Calculated properties

a shorted capacitor of polar (Pca21) HfO2 (111) between Ru(0001) electrodes (6 cation planes thick, hcp Ru strained to fit the film, abrupt single-domain model, polarization counted from cubic fluorite, polarized from bottom to top, with one O vacancy just under cation plane 6 from the bottom (by its place in the cubic fluorite), on a site that is threefold in the bulk, one per 45 Å², neutral cell) was studied in RPBE on r2SCAN+rVV10 geometries (remark: not checked against measurements), where its vacancy formation energy (relative to O2 at 0 K, uncorrected) equals 4.51 eV.